Calculated properties

At the r2SCAN+D3 level, amorphous Ge23S77 (remark: a learned potential made the glass) shows a theoretical band gap excluding tail states of 2.37 eV.
At the HSE level, amorphous As60S33.2Se6.8 (remark: a learned potential made the glass) shows a theoretical band gap excluding tail states of 2.13 eV.
At the HSE level, As0.24Se0.76 glass (remark: a learned potential made the glass) shows a theoretical band gap excluding tail states of 2.17 eV.
According to HSE, amorphous As24Ga14Ge11.5Se50.5 (remark: a learned potential made the glass) has a theoretical band gap excluding tail states of 2.10 eV.
According to r2SCAN+D3, Ge0.05Si0.13Sb0.11Te0.71 glass (remark: a learned potential made the glass) has a theoretical band gap excluding tail states of 1.09 eV.
At the HSE level, Si0.08Sb0.09Te0.631Se0.199 glass (remark: a learned potential made the glass) shows a theoretical band gap excluding tail states of 1.40 eV.
At the r2SCAN+D3 level, amorphous As26Se55.5S18.5 (remark: a learned potential made the glass) shows a theoretical band gap excluding tail states of 1.68 eV.
At the HSE level, amorphous Ge36As19S38.7Te6.3 (remark: a learned potential made the glass) shows a theoretical band gap excluding tail states of 1.90 eV.
According to r2SCAN+D3, Ge0.27As0.33Se0.4 glass (remark: a learned potential made the glass) has a theoretical band gap excluding tail states of 1.46 eV.
At the HSE level, amorphous Ge22Si6Te43.9Se28.1 (remark: a learned potential made the glass) shows a theoretical band gap excluding tail states of 1.64 eV.
At the HSE level, Ge0.18As0.31Te0.418Se0.092 glass (remark: a learned potential made the glass) shows a theoretical band gap excluding tail states of 1.48 eV.
At the HSE level, amorphous As47Si11.5Se41.5 (remark: a learned potential made the glass) shows a theoretical band gap excluding tail states of 2.19 eV.
At the r2SCAN+D3 level, amorphous Ge38Te34.1Se27.9 (remark: a learned potential made the glass) shows a theoretical band gap excluding tail states of 1.06 eV.
At the r2SCAN+D3 level, Sb0.24Te0.532S0.228 glass (remark: a learned potential made the glass) shows a theoretical band gap excluding tail states of 1.00 eV.
At the HSE level, Ge0.15Te0.85 glass (remark: a learned potential made the glass) shows a theoretical band gap excluding tail states of 1.22 eV.
At the HSE level, As0.27Se0.161S0.569 glass (remark: a learned potential made the glass) shows a theoretical band gap excluding tail states of 2.64 eV.
According to HSE, amorphous Ge32As18Sb10Te40 (remark: a learned potential made the glass) has a theoretical band gap excluding tail states of 1.36 eV.
At the HSE level, As0.24Se0.129S0.631 glass (remark: a learned potential made the glass) shows a theoretical band gap excluding tail states of 2.78 eV.
At the HSE level, Ge0.24As0.12Se0.64 glass (remark: a learned potential made the glass) shows a theoretical band gap excluding tail states of 2.27 eV.
According to HSE, Ga0.08Ge0.26Se0.66 glass (remark: a learned potential made the glass) has a theoretical band gap excluding tail states of 2.19 eV.
According to HSE, amorphous As33Sb21S46 (remark: a learned potential made the glass) has a theoretical band gap excluding tail states of 2.17 eV.
According to r2SCAN+D3, Si0.13As0.08S0.79 glass (remark: a learned potential made the glass) has a theoretical band gap excluding tail states of 2.60 eV.
According to HSE, As0.25Te0.51Se0.24 glass (remark: a learned potential made the glass) has a theoretical band gap excluding tail states of 1.47 eV.
At the HSE level, Ge0.18Si0.11As0.27Te0.361Se0.079 glass (remark: a learned potential made the glass) shows a theoretical band gap excluding tail states of 1.57 eV.